Simulation summary

initially bare ZrN(100), after adsorbing 4.8 Cl per nm², reaction 1/2 Cl2(g) → Cl(surface), 0.84 nm² cell | rev-vdW-DF2//r²SCAN+rVV10 (remark: not checked against measurements) | coverage-averaged reaction energy, 0 → this coverage: -2.93 eV | avg. reaction energy, initial coverage 2.4 nm⁻², final coverage as stated: -2.81 eV
a-InGaZnO (In:Ga:Zn = 1:1:4), Zn atom (bonded to 4 O; 3.74 Å from the defect) at an O vacancy with one H 3.4 Å away (charge -1; as H on metal; the missing O was bonded to 1 Ga and 2 Zn; the metals nearest to the vacant site are Zn at 1.6 Å, Zn at 1.7 Å, Zn at 2.1 Å, Zn at 2.2 Å and Zn at 3.3 Å) | r2SCAN (remark: such values missed their lab check; a learned potential made the glass; it may ionize in a larger cell; metals trap two of the electrons, and in HSE06 such forms are almost never as stable as charge +1; includes a lasting rearrangement of the glass) | ⁶⁷Zn C_Q: -22.2 MHz | EFG asymmetry parameter η: 0.86
amorphous indium zinc oxide with an atomic In:Zn ratio of 5:1, O atom (bonded to 3 In; 2.64 Å from the defect) at interstitial H (charge -1; as H on metal; nearest metals In at 1.8 Å, In at 1.9 Å, In at 3.0 Å, In at 3.5 Å and Zn at 3.6 Å) | HSE06 on r²SCAN geometries (remark: such values missed their lab check; a learned potential made the glass; usually not the lowest form at this charge) | ¹⁷O C_Q: 5.28 MHz
single antimony adatom at an A-type step, with its square microfacet, on Au(111) | transition-state theory on RPBE with r²SCAN+rVV10's prefactor (remark: the same calculation in r2SCAN+rVV10 missed its lab check on barriers; only a scale, as the barrier is under 3 kT) | intralayer hop rate per path on the terrace, 250 °C: 1.6e+11 s⁻¹ | intralayer hop rate per path on the terrace, 400 °C: 3e+11 s⁻¹
wurtzite GaN with 16.7% Mg and 16.7% Ti on the cation sublattice, (0001) film, -2% biaxial strain, one Ga$_{32}$Mg$_{8}$Ti$_{8}$N$_{48}$ SQS, lowest-barrier unconstrained switching path found, 48 f.u. | PBEsol (remark: not checked against measurements) | activation barrier for ferroelectric switching: 96.1 meV per formula unit
a-Si:H with 10 at.% H (H$_{12}$Si$_{108}$ model), reaction Si-Si + HCl → Si-Cl + H-Si of one molecule with one Si-Si bond, at one 2.43 Å bond picked for a low product, with the attacked Si bonded to 4 Si, and the leaving Si to 4 Si at angles of 62°, 91° and 119° to the bond, before the molecule comes | r²SCAN+rVV10 (remark: a learned potential made the glass) | Bader charge on Si at the site of attack: -0.12 e | Bader charge q(Si) of the leaving atom: -0.11 e
bare Pd(111), ordered monolayer of the phosphonic acid C6H7O3P (R-PO(OH)2 → RPO3H* + ½ H2, R = phenyl), 4.36 molecules per nm², 2 per cell | BEEF-vdW on rev-vdW-DF2 geometries (remark: this kind of calculation missed its lab check; r2SCAN+rVV10's magnetism here may be an artefact; such changes were mostly too negative; without spin, though the layer may be magnetic) | overlayer-induced change in work function ΔW: -1.57 eV
amorphous SiO$_{2}$ surface at a coverage of 4.1 OH per nm², C atom (in a molecule with no bond to the surface; bonded to 3 H and N) of intact adsorbed MeNH2, coverage 0.69 × 10¹⁴ cm⁻² | r²SCAN ΔSCF on r²SCAN+rVV10 geometries (remark: not checked against measurements; one small patch, and a learned potential made the glass; the surface is metastable, as it has a lower form) | core-level C 1s binding-energy shift (relative to C bonded to 3 H and N in gaseous MeNH2): 0.13 eV | initial-state part of the C 1s shift (relative to C bonded to 3 H and N in gaseous MeNH2): 0.86 eV | final-state (screening) part of the C 1s shift (relative to C bonded to 3 H and N in gaseous MeNH2): -0.73 eV
O vacancy with added N near the interface of orthorhombic Hf$_{0.5}$Zr$_{0.5}$O$_{2}$(100) on amorphous Al$_{2}$O$_{3}$, z = 0.0 Å into amorphous Al$_{2}$O$_{3}$, with z = 0 at interface 1 | TASK (remark: one site in one model; the same calculation in HSE06 missed its lab check) | trap energy above the o-Hf$_{0.5}$Zr$_{0.5}$O$_{2}$ valence band maximum, +2/+1 transition: 1.16 eV | trap energy above the o-Hf$_{0.5}$Zr$_{0.5}$O$_{2}$ valence band maximum, +1/0 transition: 1.44 eV | trap energy above the o-Hf$_{0.5}$Zr$_{0.5}$O$_{2}$ valence band maximum, 0/-1 transition: 1.75 eV
H diffusion along the Σ7 (321)[-111] symmetric tilt grain boundary in bcc Mo | PBEsol (remark: the same calculation in r2SCAN missed its lab check) | segregation energy referenced to the solute's lowest-energy site in bulk Mo (negative values favor segregation): -0.82 eV
amorphous indium gallium oxide with an atomic In:Ga ratio of 3:1, Ga atom (bonded to 5 O; to 6 O without the defect; 2.23 Å from the defect) at an O vacancy (charge +2; the missing O was bonded to 2 In and 2 Ga; nearest metals Ga at 2.2 Å, Ga at 2.3 Å, In at 2.3 Å, In at 2.4 Å and Ga at 3.6 Å) | r2SCAN (remark: not checked against measurements; a learned potential made the glass; without the cell's charged background, about 0.2 eV higher per unit of positive charge; with the core hole its sign may differ) | initial-state Ga 1s core-level binding energy shift relative to the Ga average in the defect-free film: 0.27 eV | Ga 1s binding energy shift in the initial-state approximation, relative to the same atom without the defect: 0.41 eV
aqueous cleavage of the Ge-N bond of Ge(OH)3-NHGeH3 (a cluster model of germanium oxynitride) by water, microsolvated by 3 additional waters, in pure water, associative channel | ωB97M-V/SMD//B3LYP-D4 (remark: this method missed its lab check) | largest free energy barrier at 25 °C measured from the reactants or any preceding minimum: 54.0 kJ mol⁻¹ | log₁₀(k$_{TST}$/s⁻¹) per bond (pure H₂O, 25 °C): 3.3
Cu (Fm-3m), Ni-Cl pair (Ni on Cu's site and Cl on Cu's site), 108-site supercell | RPBE on rescaled r²SCAN geometries (remark: the same calculation in r2SCAN missed its lab check on indium's pairs in Cu and Ag) | E$_{b}$ of the most stable configuration found (E$_{b}$ > 0 for attraction): 0.009 eV
initially bare Ir(100), after adsorbing 13.6 F per nm², reaction 1/2 F2(g) → F(surface), 1.18 nm² cell | rev-vdW-DF2//r²SCAN+rVV10 (remark: r2SCAN+rVV10 missed its lab check) | coverage-averaged reaction energy, 0 → this coverage: -2.51 eV | avg. reaction energy, initial coverage 10.2 nm⁻², final coverage as stated: -2.36 eV
additional vanadium atom in the amorphous Ni$_{50}$Zr$_{50}$ matrix, inserted into the largest voids, then relaxed, average over sites | r2SCAN (remark: not checked against measurements; a learned potential made the glass) | E$_{sol}$ (ref. bulk V): 0.45 eV | solution energy at the saddle point of the lowest-barrier hop, relative to bulk V: 1.45 eV
clean Ta(110), surface Ta atom (bonded to 10 Ta, and to O of the adsorbate; 0.1 Å above the adsorbate-free surface's top heavy atom) beside reacted AlMe2(OiPr) (split into C5H12AlO (on Ta) and H (on Ta)), coverage 0.81 × 10¹⁴ cm⁻² | r²SCAN on r²SCAN+rVV10 geometries (remark: other products may be lower) | Q$_{Bader}$ of Ta (ground state): 0.20 e | Ta Bader charge (core-hole state, incl. hole charge): -0.53 e
amorphous gallium zinc oxide with an atomic Ga:Zn ratio of 1:5, O atom (bonded to 1 Ga and 3 Zn; 2.88 Å from the defect) at interstitial H (charge -1; as H on metal; nearest metals Zn at 1.8 Å, Zn at 1.8 Å, Zn at 2.6 Å, Zn at 2.8 Å and Zn at 2.8 Å) | HSE06 on r²SCAN geometries (remark: such values missed their lab check; a learned potential made the glass; usually not the lowest form at this charge) | ¹⁷O C_Q: 1.16 MHz
a-Ga$_{2}$O$_{3}$, Ga atom (bonded to 5 O; 3.34 Å from the defect) at an O vacancy holding two H (charge +2; as one H on metal and a hydroxyl; the missing O was bonded to 3 Ga; nearest metals Ga at 1.9 Å, Ga at 2.3 Å, Ga at 2.5 Å, Ga at 2.7 Å and Ga at 2.9 Å) | r2SCAN (remark: not checked against measurements; a learned potential made the glass; without the cell's charged background, about 0.2 eV higher per unit of positive charge; with the core hole its sign may differ) | initial-state Ga 1s core-level binding energy shift relative to the Ga average in the defect-free film: -0.01 eV | Ga 1s binding energy shift in the initial-state approximation, relative to the same atom without the defect: 0.03 eV
CH$_{2}$C(O)CHC(O)O* + O* → CHC(O)CHC(O)O* + OH* on Pt(111) | rev-vdW-DF2 (remark: this method missed its lab check) | activation barrier from reactants adsorbed at infinite separation: 1.57 eV
CdTe, substitutional Tc impurity at the Cd site, net magnetization 4 μB (q = +1), 5 μB (q = 0) | HISS (remark: the spin is unsure; such values missed their lab check) | 1D effective phonon energy ħΩ, charge +1, +1/0 CCD: 7 meV | relaxation energy in charge state 0, from the equilibrium geometry of charge state +1: 0.31 eV | Huang–Rhys S of the final charge state 0 after a vertical transition at the geometry of charge state +1: 34 | 1D effective phonon energy ħΩ, charge 0, +1/0 CCD: 8 meV | full width at half maximum of the emission band at 0 K for electron capture at charge +1: 0.14 eV
amorphous gallium zinc oxide with an atomic Ga:Zn ratio of 2:1, O atom (bonded to 3 Ga at 1.81 to 1.88 Å), quenched structure 4, no defects | HSE06 on r²SCAN geometries (remark: such values missed their lab check; a learned potential made the glass) | ¹⁷O C_Q: 5.26 MHz
gaseous Ni(OH)(dmap)⁺, doublet, cation of: (1-dimethylamino-2-propoxo)(hydroxo)nickel | r²SCAN-D4//ωB97X-D3(BJ) | E$_{el}$(quartet) − E$_{el}$(doublet): 0.47 eV
additional rhenium atom in the amorphous Ti$_{42}$Si$_{8}$N$_{50}$ matrix, inserted into the largest voids, then relaxed, average over sites | r2SCAN (remark: this method missed its lab check; a learned potential made the glass; the glass settled further at some sites; single hops understate the barrier to diffusion) | lowest single-hop migration barrier: 1.74 eV | solution energy at the saddle point of the lowest-barrier hop, relative to bulk Re: 2.73 eV
gaseous Co(MeCp)H, name: hydrido(methylcyclopentadienyl)cobalt | G0W0@ωB97X-D3(BJ)//ωB97X-D3(BJ) (remark: not checked against measurements) | electron binding energy of occupied level 7, numbered downward from the highest with degenerate levels taken together: 10.0 eV | electron binding energy of occupied level 8, numbered downward from the highest with degenerate levels taken together: 11.6 eV | electron binding energy of occupied level 9, numbered downward from the highest with degenerate levels taken together: 12.3 eV | electron binding energy of occupied level 10, numbered downward from the highest with degenerate levels taken together: 12.3 eV | electron binding energy of occupied level 11, numbered downward from the highest with degenerate levels taken together: 12.7 eV | electron binding energy of occupied level 12, numbered downward from the highest with degenerate levels taken together: 12.7 eV
sphalerite-type Al$_{0.67}$Sc$_{0.33}$N with Ca and Ti occupying 4.17% and 4.17% of the cation sublattice, respectively, fully relaxed Al$_{28}$Sc$_{16}$Ti$_{2}$Ca$_{2}$N$_{48}$ supercell, one special quasi-random structure | r²SCAN+rVV10 (remark: not checked against measurements) | energy relative to the wurtzite phase: 120.7 meV per formula unit
a-InGaZnO (In:Ga:Zn = 10:1:1), In atom (bonded to 6 O at 2.08 to 2.46 Å), quenched structure 7, no defects | r2SCAN (remark: such values missed their lab check, which had only other elements; a learned potential made the glass) | quadrupole coupling constant C_Q of ¹¹⁵In: -234 MHz | EFG asymmetry parameter η: 0.49
gaseous Ir(CO), name: carbonyliridium | G0W0@ωB97X-D3(BJ)//ωB97X-D3(BJ) (remark: not checked against measurements) | electron binding energy of occupied level 7, numbered downward from the highest with degenerate levels taken together: 15.5 eV | electron binding energy of occupied level 8, numbered downward from the highest with degenerate levels taken together: 16.2 eV | electron binding energy of occupied level 9, numbered downward from the highest with degenerate levels taken together: 19.0 eV | electron binding energy of occupied level 10, numbered downward from the highest with degenerate levels taken together: 34.3 eV
cubic Sc$_{2}$O$_{3}$, substitutional Ag impurity at the Sc site, at the 8a Wyckoff position with 6 O nearest neighbours, average distance 2.12 Å | HSE06 | d$_{min}$(Ag–O), q = +2: 2.00 Å | off-center displacement of Ag (charge state +2): 0.01 Å | d$_{min}$(Ag–O), q = +1: 2.03 Å | off-center displacement of Ag (charge state +1): 0.00 Å | d$_{min}$(Ag–O), q = 0: 2.18 Å | off-center displacement of Ag (charge state 0): 0.00 Å
amorphous indium gallium oxide with an atomic In:Ga ratio of 1:5, Ga atom (neighbours O at 1.85, 1.85 and 1.95 Å; H at 1.54 Å; nearest metal In at 2.95 Å; 1.54 Å from the defect) at an O vacancy holding one H (charge -1; as H on metal; the missing O was bonded to 1 In and 2 Ga; nearest metals In at 1.8 Å, Ga at 2.0 Å, Ga at 2.2 Å, Ga at 3.3 Å and Ga at 3.5 Å) | LAK on r²SCAN geometries (remark: such values missed their lab check; a learned potential made the glass; metals trap two of the electrons, and in HSE06 such forms are almost never as stable as charge +1) | ⁷¹Ga QCC (C_Q): -27.4 MHz | EFG asymmetry parameter η: 0.61
MgZnSe$_{2}$ (P-4m2, tetragonal), substitutional Bi impurity at the Se site, ordered alloy | HSE06 (remark: not checked against measurements) | zero-phonon line energy E$_{ZPL}$ for capture of a hole by the defect with charge -1: 1.79 eV | relaxation energy for hole capture in charge state -1: 0.49 eV | mean phonon energy of the q → q + 1 hole-capture transition with q = -1: 28 meV | lower-bound estimate of the Huang–Rhys parameter S for hole trapping in charge state -1: 17.2 | classical barrier ΔE$_{b}$ for non-radiative hole capture in the -1 charge state: 0.86 eV | emission maximum assuming radiative hole capture by a center of charge -1: 1.30 eV
W (Im-3m, cubic), surface step with line direction [010] on the (100) plane, obtained from the unreconstructed stepped (501) surface with single-layer steps and 7.9 Å terraces | PBEsol | reduction in step energy per period due to relaxation: 91 meV | broken-bond count per step-edge repeat length (terrace contribution subtracted, neighbour cut-off 3.28 Å): 1 | repeat distance along the step: 3.16 Å | step height h: 1.58 Å
bare wurtzite ZnO(10-10), reaction N2H4 → NHNH2* + H* (dissociative adsorption), 1.34 nm² cell | transition-state theory on r²SCAN+rVV10 (remark: this method missed its lab check on barriers; a lower path may exist) | common logarithm of the rate constant in s⁻¹ for the adsorbed reactant to cross the barrier at 100 °C: 5.2 | common logarithm of the rate constant in s⁻¹ for the adsorbed reactant to cross the barrier at 200 °C: 6.9 | common logarithm of the rate constant in s⁻¹ for the adsorbed reactant to cross the barrier at 300 °C: 8.0 | common logarithm of the rate constant in s⁻¹ for the adsorbed reactant to cross the barrier at 400 °C: 8.8